Within r2SCAN, In2NiMg in Cmcm, #63 is found to have an average Bader volume of Mg of 7.3 Å³, an average Bader volume of Ni of 20.3 Å³ and an average Bader volume of In of 24.5 Å³.
Within r2SCAN, GaCaBaF7 in P2/c, #13 is found to have an average Bader volume of Ba of 23.6 Å³, an average Bader volume of Ca of 11.3 Å³, an average Bader volume of Ga of 6.4 Å³ and an average Bader volume of F of 14.0 Å³.